Simulation summary

gas-phase dissociative ionization e⁻ + Zr(MeCp)Me(OMe) → Zr(MeCp)Me⁺ + OCH3 + 2 e⁻; r²SCAN-D4//ωB97X-D3(BJ) (remark: not checked against measurements); thermochemical reaction threshold ΔE(0 K): 10.55 eV